Formula & Case & Functional & Remark & Result \\
\hline
amorphous HfO2 with 6.7 OH per nm² & reaction O-H* + LaCp3 → O-La(C5H5)2* + CpH (LaCp3 = tris(cyclopentadienyl)lanthanum) at a full inhibitor layer of butanethiol (bound by BuSH + OH* → C4H9S* + H2O; 3.3 per nm²), 1.19 nm² cell & optB88-vdW//r2SCAN+rVV10 & not checked against measurements; one patch of a glass that a learned potential made; the inhibitors move aside, over an unknown barrier & transition-state energy (relative to the separated reactants) 0.35 eV; activation barrier (from the adsorbed state) 1.71 eV; shift of the transition-state energy by the inhibitor (inhibited less uninhibited surface, each at its best site) 1.66 eV; reaction energy (from the separated reactants to the adsorbed products) -0.04 eV; reaction energy (from the separated reactants to the separated products) 0.19 eV \\
bare Cu(111) slab & HfCl4 adsorbed on a full inhibitor layer of thiophene (bound by thiophene → C4H3S* + ½ H2; 4.7 per nm²), cell footprint 1.48 nm² & rev-vdW-DF2//r2SCAN+rVV10 & not checked against measurements & molecular adsorption energy (negative if bound) -0.34 eV \\
bare W(110) slab & (cyclopentadienyl)tris(dimethylamido)hafnium adsorbed on a full inhibitor layer of aniline (bound by aniline → C6H6N* + ½ H2; 2.7 per nm²), less one molecule per cell,, cell footprint 1.48 nm² & r2SCAN+rVV10 & its electronic state is in doubt & shortest distance from the molecule's C to an inhibitor's H 2.27 Å; height of the precursor's Hf above the undisturbed layer's top heavy atom 3.3 Å; net Bader charge of the adsorbed molecule -0.05 e \\
clean TiN (100) facet & reaction C4H7O2* → C3H7* + CO2 at a full inhibitor layer of butanoic acid (bound by nPrCOOH → C4H7O2* + ½ H2; 5.6 per nm²), cell footprint 1.78 nm² & transition-state theory on rev-vdW-DF2//r2SCAN+rVV10 & r2SCAN+rVV10 missed its lab check on layers' densities and losses; a higher saddle may lie on the way; with estimated vibrations & Arrhenius activation energy of the forward reaction (250 °C) 3.04 eV; log10 of the rate constant of the forward reaction in s⁻¹ (250 °C) -16.0; log10 of the reverse rate constant in s⁻¹ (250 °C) 7.1 \\